Calculated properties

- Cd3SeTe2 in No. 8, uniaxially strained by +1% along [001]: DFT (PBEsol) (remark: doubtful: the differences between the cells may be largely numerical noise or rounding) direction-averaged hole mass mh (harmonic mean) 0.121 m0
- Al3Ta3N8 in No. 166: PET-OMAD-S (machine-learned potential) bulk elastic modulus 229 GPa
- PdPtNi2Si4 in No. 6, uniaxially strained by +4.5% along [010]: PET-OMat-S (machine-learned potential) volume 14 Å3/atom
- ordered CoGe1.75Si0.25 in No. 5, uniaxially strained by +0.75% along [100]: DFT (LDA) theoretical band gap Eg 0.0 eV
- KYCrO3 in No. 44: MACE-MPA-0 (machine-learned potential) (remark: not the ground state) volume 14 Å3/atom
- ordered Sn0.125Si0.875 in No. 215, (001)-plane biaxial strain: +1%, cell clamped out of plane: DFT (PBE) lowest optical-branch frequency at the BZ center (negative for an imaginary mode) 100.5 1/cm
- SiC in No. 194: DFT (PBE) (remark: doubtful: it includes the strain energy of another functional's geometry) energy relative to the P63mc (form 1) phase 833.6 meV atom⁻¹
- SnSiO4 in P21: DFT (PBE) theoretical band gap Eg 2.5 eV
- Pb2SnTiO6 in Pmm2: DFT (r2SCAN) heat of formation -2.1 eV atom⁻¹
- BaCrSb2 in No. 139: optB88-vdW density of states within about 0.2 eV of the Fermi energy 0.757 states/eV per atom, highest spin moment of any atom 3.304 μB
- NiCuAl2 in No. 44, uniaxially strained by +1% along [001]: DFT (PBE) theoretical band gap Eg 0.0 eV
- KCuHgI4 in P222: optB88-vdW+U theoretical min. direct gap 1.313 eV